Computed values

* GaAlIn3BAs6 (Cm): r2SCAN+D3(BJ) E_mix (ref. GaAl4BAs6 and GaIn4BAs6, both Cm) -14.27 meV atom⁻¹